Computed values

| crystal | system | functional | remark | result |
|---|---|---|---|---|
| hydroxylated α-cristobalite SiO2(101) (single silanols, 4.9 OH/nm²) | band of the antisymmetric Hf-Cl stretch of Cl bonded to Hf (one mode per cell) at the reacting site after the step Sn-O-H* + HfCl4 → Sn-O-HfCl3* + HCl (earlier: SnCl4 binds at O-H and loses Cl as HCl, then H2O replaces the grafted group's Cl with OH, releasing HCl (three times)), cell area 1.6 nm² | DFT (PBEsol) | not checked against measurements; the product may have lower forms; less sure, as it couples to atoms that were held; rough, from few k-points | IIR per cell (in-plane, x + y) 83 km/mol |
| β-Si3N4(0001) with 6.0 NH2 and 6.0 NH per nm² | band of the symmetric N-H stretch of weakly hydrogen-bonded NH2 bonded to Si (2 modes per cell) at the reacting site after the step N-H* + Mo(NtBu)2(NMe2)2 → N-Mo(NtBu)2(NMe2)* + HNMe2, 1.5 nm² cell | r2SCAN+rVV10 | not checked against measurements; the product may have lower forms | IR band intensity per simulation cell (electric field along the surface normal) 24 km/mol |
| hydroxylated m-HfO2(-111) surface (OH coverage: 2.3 nm⁻² terminal, 2.3 nm⁻² bridging) | band of the Hf-O stretch of O bonded to Hf and Mo (mixed with the antisymmetric Hf-O stretch of O bonded to three Hf and Mo; Mo-O stretch of O bonded to three Hf and Mo; one mode per cell) at the reacting site after the step O-H* + MoO2Cl2 → O-MoO2Cl* + HCl, cell area 1.3 nm² | rev-vdW-DF2 | not checked against measurements; the product may have lower forms | IR band intensity per simulation cell (electric field along the surface normal) 6.7 km/mol |
| Ru(0001) (clean) | band of the symmetric W-F stretch of F bonded to W (one mode per cell) at the reacting site before the step WF4* → WF3* + F* (earlier: WF6 dissociates at its bond to F, then the fragment gives F to the face), cell area 1.0 nm² | r2SCAN+rVV10 | not checked against measurements | IR band intensity per simulation cell (electric field along the surface normal) 62 km/mol |
| otherwise H-covered Si(001)-2×1 with a top layer of Ge | band of the symmetric Ge-Si stretch of SiH2 bonded to two Ge (one mode per cell) at the reacting site before the step SiH2* → Si* + H2(g) (bridging the two atoms of one dimer (Ge and Ge)), cell area 2.4 nm² | r2SCAN+rVV10 | not checked against measurements | IR band intensity per simulation cell (electric field along the surface normal) 0.4 km/mol |
| hydroxyl-covered (0001) face of alpha-Al2O3 with 15.3 bridged OH groups/nm² | band of the Si-O stretch of O bonded to two Al and Si (mixed with the bend of OH bonded to two Al; skeletal bend at Si bonded to three C and O; one mode per cell) at the reacting site before the step O-SiMe3* + Al2Me6 → O-Al2Me5* + SiMe4 (earlier: SiMe3(NMe2) binds at O-H and loses NMe2 as HNMe2), cell area 1.4 nm² | r2SCAN+rVV10 | not checked against measurements | IR band intensity per simulation cell (electric field along the surface normal) 100 km/mol |
| Mo(110) (clean) | band of the antisymmetric deformation of CH3 bonded to Ga and Mo (the lower in wavenumber of 2 such; one mode per cell) at the reacting site after the step GaMe3 → GaMe2* + Me*, cell area 1.1 nm² | r2SCAN+rVV10 | not checked against measurements; the product may have lower forms | IR band intensity per simulation cell (electric field along the surface normal) 0.0 km/mol |